Calculated properties

Crystal & Functional & In-C bond distance to the departing ligand in the reactant complex [Å] & Total Wiberg-Mayer bond order to the dissociating ligand & Relaxed stretching force constant of the bond being broken [N/m] & QTAIM charge of the leaving ligand in the reactant [e] & D$_{e}$ (frozen fragment geometries) [kJ mol⁻¹] \\
\hline
gas-phase reaction In(iPr)Cl2 → InCl2 + iPr & PBE0-D3(BJ) & 2.164 & 0.82 & 173 & -0.20 & 256 \\